DFT results

ReTi, (010) surface slab, ~9 Å thick ({110} of the parent cubic lattice), outermost Ti replaced by Al / DFT-LDA / WF: 4.8 eV